Simulation summary

Q: What does hybrid DFT (HSE06) give for the C adatom defect in free-standing monolayer InSe (remark: the same atoms are lower as another defect; such sites, shapes and spins missed their lab check)?
A: The shortest C–Se bond length, charge state -1 is 1.89 Å and the Bader (QTAIM) charge of the C atom, q = -1 is -0.82 e.

Q: What does r2SCAN+rVV10 give for interstitial carbon (C_i) in 2H-MoSe2 (P63/mmc)?
A: The d_min(C–Se), q = 0 is 1.83 Å and the d_min(C–Se), q = -1 is 1.85 Å.

Q: What does DD-RSH-CAM give for interstitial carbon (C_i) in cristobalite-like GeSe2 (I-42d)?
A: The d_min(C–Se), q = +2 is 1.79 Å, the d_min(C–Se), q = 0 is 1.74 Å, the d_min(C–Se), q = -1 is 1.80 Å and the d_min(C–Se), q = -2 is 1.81 Å.

Q: What does DFT (r2SCAN) give for interstitial carbon (C_i) in zinc-blende ZnSe?
A: The d_min(C–Se), q = +1 is 1.76 Å and the d_min(C–Se), q = -1 is 1.90 Å.